compound; system; theory; remark; mean ICOHP in the starting surface of the oxygen–hafnium back bonds that remain intact, surface O subsequently bonded to 1 added H [eV]; average O-Hf back-bond ICOHP after surface modification (unbroken bonds, surface O with 1 added H) [eV]
a rearranged form of bare monoclinic HfO2(001), after adsorbing 0.9 HBr per nm²; 1.05 nm² cell; r2SCAN+rVV10; from a provisional projection; -6.89; -4.33